C18H14N4 [P-1] | r2SCAN+rVV10 | valence-band separation Ev1 − Ev2 0.09 eV
Ag2CaF8Zr [I-4, no. 82] | r²SCAN | valence-band separation Ev1 − Ev2 0.22 eV
Cl6NaSrTb [P-31c, no. 163] | r2SCAN+rVV10 | valence-band separation Ev1 − Ev2 0.00 eV
P6Rb4Se18Th2 [P-1, no. 2] | r2SCAN+rVV10 | valence-band separation Ev1 − Ev2 0.00 eV
KPCl6 [F-43m] | r2SCAN+rVV10 | valence-band separation Ev1 − Ev2 0.00 eV
BClF4O2 [Cc, no. 9] | r2SCAN+rVV10 | valence-band separation Ev1 − Ev2 0.00 eV
AtFr3O4 [Imm2, no. 44] | r2SCAN+rVV10 | valence-band separation Ev1 − Ev2 0.64 eV
silicon [C2/m, no. 12] | r²SCAN | valence-band separation Ev1 − Ev2 0.32 eV
Cs3La2Se6Tb [C2/m, no. 12] | r2SCAN+rVV10 | valence-band separation Ev1 − Ev2 0.00 eV
C3H16F7N [P6_3, no. 173] | r2SCAN+rVV10 | valence-band separation Ev1 − Ev2 0.00 eV
LiLa2TaO6 [P21/c] | r²SCAN | valence-band separation Ev1 − Ev2 0.00 eV
SbClF8 [P-1] | r2SCAN+rVV10 | valence-band separation Ev1 − Ev2 0.00 eV
CN4O2Rb [C2/c, no. 15] | r²SCAN | valence-band separation Ev1 − Ev2 0.00 eV
C4H10ClNO [P-1, no. 2] | r2SCAN+rVV10 | valence-band separation Ev1 − Ev2 0.03 eV
Br2ClCu2Tl [Cmcm, no. 63] | r2SCAN+rVV10 | valence-band separation Ev1 − Ev2 0.00 eV
KTl3(SeO3)2 [P-3m1] | r²SCAN | valence-band separation Ev1 − Ev2 0.00 eV
K4NiP2S8 [P-1] | r2SCAN+rVV10 | valence-band separation Ev1 − Ev2 0.00 eV
Br6InSmSr [P-31c, no. 163] | r2SCAN+rVV10 | valence-band separation Ev1 − Ev2 0.39 eV
BaSnSr [F-43m, no. 216] | r²SCAN | valence-band separation Ev1 − Ev2 0.00 eV
Ag8F6S [R-3, no. 148] | r²SCAN | valence-band separation Ev1 − Ev2 0.31 eV
CsSO3F [P21/c] | r²SCAN | valence-band separation Ev1 − Ev2 0.00 eV
LiN7P4 [C2/c, no. 15] | r²SCAN | valence-band separation Ev1 − Ev2 0.62 eV
Cs2CuKRb2Sb2 [R-3m, no. 166] | r2SCAN+rVV10 | valence-band separation Ev1 − Ev2 0.00 eV
Ag2S2Se2SiSr [C2, no. 5] | r²SCAN | valence-band separation Ev1 − Ev2 1.65 eV
CsCl-type strontium telluride [Pm-3m, no. 221] | r2SCAN+rVV10 | valence-band separation Ev1 − Ev2 2.90 eV
Cd2O6ScTa [P2_1/c, no. 14] | r²SCAN | valence-band separation Ev1 − Ev2 0.00 eV
CdCl6Rb4 [R-3c, no. 167] | r2SCAN+rVV10 | valence-band separation Ev1 − Ev2 0.00 eV
Ca6SSe5 [C2/m, no. 12] | r2SCAN+rVV10 | valence-band separation Ev1 − Ev2 0.00 eV
C5H5NOS [Pna2_1, no. 33] | r2SCAN+rVV10 | valence-band separation Ev1 − Ev2 0.00 eV
aluminum selenate [R-3, no. 148] | r²SCAN | valence-band separation Ev1 − Ev2 0.00 eV